LDA on r2SCAN+rVV10 geometries run on free-standing (111) slab of polar orthorhombic (Pca21) HfO₂ with 6 cation layers, polar axis along c, 1×2 supercell (90 Å²) with 2 OH⁻ adsorbed on the positive surface and 2 H⁺ on the negative surface, 2 Y substituting for Hf and 1 oxygen vacancy, dopants in the outermost cation layer of the positive polar surface (remark: the same calculation in r2SCAN+rVV10 missed its lab check) finished: energy of segregation from the film centre (negative if exothermic) = -1.643 eV per Y
r2SCAN on r2SCAN+rVV10 geometries run on wurtzite AlN (10-10) slab model (space group P63mc, 6 cation layers, no substrate), 3×2 cell, bare, 1 Y_Al per 92 Å² cell, dopants in the outermost cation layer (remark: the same calculation in r2SCAN+rVV10 missed its lab check) finished: energy of segregation from the film centre (negative if exothermic) = -2.362 eV per Y